Computed values

[r²SCAN] C3 Sr2(100) surface (No. 43), SrC termination above C: tensile surface stress averaged over directions = 0.8 N/m